Calculated properties

## TiSi2 (space group Fddd, no. 70), Rh randomly substituted for Ti, c = 2.9/100 per lattice site, or 9% relative to Ti sites only
PBEsol results
typical Rh–Rh nearest-neighbor distance: 4.38 Å
typical nearest-neighbor distance from Rh to Ti: 3.16 Å
typical nearest-neighbor distance from Rh to Si: 2.50 Å
typical Ti–Ti nearest-neighbor distance: 3.15 Å
typical nearest-neighbor distance from Ti to Si: 2.53 Å
typical Si–Si nearest-neighbor distance: 2.50 Å